Co2 Pt2 Rh5 (C2/m) by r2SCAN → EFG tensor eigenvalue V$_{zz}$ for Co 4.26 ×10²¹ V/m², EFG asymmetry parameter η at the Co site 0.49, Co quadrupolar coupling magnitude 43.3 MHz, highest zero-field quadrupole resonance frequency of the Co nuclei 9.04 MHz